* Cr on W's site in free-standing monolayer WSSe (Janus 2H): rev-vdW-DF2 (remark: its spin or shape changed in this method; not checked against measurements) formation energy of the neutral defect, referenced to bcc Cr and bcc W 0.46 eV